According to HSE06, DyCu6O8Cl in Fm-3m (remark: 4f moments left out) has a sizes of the largest moments within atomic spheres (Cu) of 0.72 μB.
At the HSE06 level, MgCrF5 in Immm shows a sizes of the largest moments within atomic spheres (Cr) of 2.37 μB.
According to HSE06, La16Ni8O33 in I-4 has a sizes of the largest moments within atomic spheres (Ni) of 1.57 μB.
At the HSE06 level, Sr3RhTiO7 in I4mm shows a sizes of the largest moments within atomic spheres (Rh) of 0.53 μB and a sizes of the largest moments within atomic spheres (O) of 0.17 μB.